Computed values

| Crystal | Symmetry | System | Method | Remark | Result |
|---|---|---|---|---|---|
| cubic Sc-Ti-Ru-Fe compound ScTiRuFe | F-43m | - | DFT (r2SCAN) | doubtful | softest optical mode frequency at q = 0 (negative if unstable) 180.9 1/cm |
| monoclinic SrV2O6 (strontium metavanadate) | C2/m | biaxially strained by +0.8% in the (010) plane | r²SCAN0 | - | calculated band gap 5.1 eV |
| tetragonal Pt-Pd-In compound PtPd2In | P4/mmm | - | rev-vdW-DF2 | - | softest optical mode frequency at q = 0 (negative if unstable) 111.3 1/cm |
| In2Al2AsP3 | P3m1 | - | DFT (r2SCAN) | - | formation energy per atom -0.5 eV atom⁻¹ |
| half-Heusler ScPtSn | - | - | DFT (r2SCAN) | - | bulk elastic modulus 119 GPa |
| trigonal Sn2Hg4Se5Te | P3m1 | - | DFT-PBEsol | - | calculated band gap 0.0 eV |
| tetragonal Sc-Hf compound ScHf4 | I4/m | - | PET-OMAD-S (machine-learned potential) | - | elastic stiffness constant C44 56.19 GPa; ω_max(Γ) of the simulation cell 193.0 1/cm; Poisson's ratio (Voigt–Reuss–Hill average) 0.341; speed of sound (longitudinal, polycrystalline) 3.571 km s⁻¹; transverse acoustic velocity vT in polycrystalline form 1.753 km s⁻¹; ΘD (elastic) 210.1 K |
| RbMoTeO6 | P312 | - | OFR2 | - | average volume per atom 17 Å³/atom |
| trigonal InAl4BP6 | P3m1 | - | DFT-PBEsol | without LO-TO splitting | highest phonon wavenumber at q = 0 (without LO–TO splitting) 720 1/cm |
| tetragonal lithium sodium gold oxide Li2NaAuO | P4/mmm | - | MACE-MPA-0 (machine-learned potential) | - | bulk elastic modulus 47 GPa |
| cubic cesium tantalum sulfide Cs3TaS4 | I-43m | lattice parameters set to Tl3TaS4 values | hybrid DFT (HSE06) | - | calculated direct band gap 3.648 eV |
| Zn3Ga3Si2TaO14 | P321 | - | hybrid DFT (HSE06) | - | calculated band gap 4.5 eV |
| tetragonal potassium strontium antimonide KSrSb | P4/nmm | - | WC | - | absorption edge at α = 10 μm⁻¹ 1.821 eV; reflectance at 589 nm 32.58 %; real part of the complex refractive index at 589 nm 3.486; k at 589 nm 0.747; real part of the complex refractive index at 193 nm 0.905; k at 193 nm 1.121 |
| rhombohedral CsClF6 | R-3m | +2% strain along [11-20], no Poisson relaxation | DFT-PBEsol | - | E(ε) − E(0) 0.343 meV per atom; uniaxial tensile stress (negative in compression) 0.296 GPa |
| orthorhombic strontium beryllium antimonide Sr2BeSb2 | Cmc2_1 | - | hybrid DFT (HSE06) | - | average volume per atom 32 Å³/atom |
| hexagonal neodymium gold zinc silicide Nd2AuZnSi2 | P-6m2 | - | DFT-PBEsol | - | average volume per atom 21 Å³/atom |
| orthorhombic Mn-Fe compound MnFe2 | Cmcm | biaxially strained by -1.2% in the (100) plane | DFT (r2SCAN) | - | longest Mn bond length in the first coordination shell 2.467 Å; relative change in the (100) interplanar spacing 0.892 % |
| AgHg2GaS4 | I-42m | - | BLYP | - | average volume per atom 26 Å³/atom |
| orthorhombic Li3VSe2Te2 | Cmm2 | lattice parameters set to Li3NbSe2Te2 values | DFT (r2SCAN) | without LO-TO splitting | highest phonon wavenumber at q = 0 (without LO–TO splitting) 412 1/cm |
| trigonal In-Au-Zn-Al compound InAu2ZnAl | P3m1 | - | PBEsol+D3(BJ) | - | D(E) averaged from about 0.2 eV below to about 0.2 eV above EF 0.257 states/eV per atom |
| Pb3SnSTe3 | R3m | - | PET-MAD-S 1.6 (machine-learned potential) | - | formation energy per atom -0.5 eV atom⁻¹ |
| trigonal lithium titanium telluride LiTiTe2 | P-3m1 | - | DFT-PBEsol | without LO-TO splitting | highest phonon wavenumber at q = 0 (without LO–TO splitting) 289 1/cm |
| ZrGa2 | P6/mmm | - | DFT (LDA) | - | D(E) averaged from about 0.2 eV below to about 0.2 eV above EF 0.173 states/eV per atom; mean Fermi speed 4.718 10⁵ m/s |
| hexagonal Ti-In-Al compound Ti3In3Al2 | P-62m | - | SevenNet-l3i5 (machine-learned potential) | - | Hill-averaged shear modulus GH 34.15 GPa; Young's modulus (Voigt–Reuss–Hill average) 90.40 GPa; elastic stiffness constant C11 122.3 GPa; elastic stiffness constant C12 66.35 GPa; elastic stiffness constant C13 69.03 GPa; elastic stiffness constant C33 114.5 GPa |